Simulation summary

Crystal, Case, Method, Remark, Transition level above valence band of amorphous InGaZnO4 (+5/+4) [eV]
an O vacancy with 2 N in place of 2 O beside it near the interface of amorphous SiO2 on amorphous InGaZnO4 (model 2), 2.3 Å into the amorphous InGaZnO4 from interface 1, HISS, one site in one model; one charge is only metastable; the glass itself may hold the carrier; involves a charge at which two N have bonded as N2 or its anion; the defect moves or rebonds away from this site; a nearby site is lower; a lower state of another sort isn't counted; includes a wider rearrangement of the stack; an unsure charge correction; its depth differs with its charge; the same calculation in HSE06 missed its lab check, 4.37